Computed values

According to PBEsol ΔSCF on r2SCAN+rVV10 geometries, a surface W atom (bonded to 10 W, and to O and C of the adsorbate; 0.1 Å above the adsorbate-free surface's top heavy atom; one of 2 alike) beside reacted Mo(CO)6 (split into C5MoO5 (on W) and CO (on W)) on W(110) (clean surface) (θ = 0.88 nm⁻²) (remark: its lab check passed, but had no case like this; other products may be lower) has a core-level W 4f7/2 binding energy (from the Fermi level, calibrated to one measured line) of 31.56 eV and a core-level W 4f7/2 binding-energy shift (relative to the substrate's own line) of 0.17 eV.